SbOCl2Br in C2/m; vdW-DF-C09; average electron effective mass: 0.67 m_0
AgSc2Si2 in #127; PET-OMAD-S (machine-learned potential); bulk modulus: 97 GPa
Al3As5B2 in #44, biaxially strained by +3% in the (100) plane, cell otherwise fixed; rev-vdW-DF2; calculated Eg: 0.66 eV
AgI6LiPb2 in #146; DFT-PBEsol; ε(0): 18.3